Simulation summary

With r2SCAN ΔSCF on r2SCAN+rVV10 geometries, we obtain for a Cl atom (in Cl3Ge; bonded to Ge; one of 3 alike) of reacted GeCl4 (split into Cl3Ge (on O) and Cl (on Hf)) on amorphous HfO2 with a surface OH density of 6.7 nm⁻² (θ = 0.84 nm⁻²) (remark: its lab check passed, but had no case like this; one small patch, and a learned potential made the glass; other products may be lower) a core-level Cl 2p3/2 binding energy (from the vacuum level of the adsorbate-free surface, calibrated to one measured line) of 204.67 eV.
Calculations on the reaction Al-O + H2 → Al-H + H-O of one molecule with one Al-O bond in Al2SiO5 (amorphous) (minimum encountered when sampling such bonds) with rev-vdW-DF2 on r2SCAN+rVV10 geometries (remark: barely checked against measurements; a learned potential made the glass; probably about 0.2 eV too low, to judge by coupled cluster on molecules; the search is unsure in glasses with a metal) yield a transition-state energy (relative to the free gas and the empty glass) of 0.79 eV.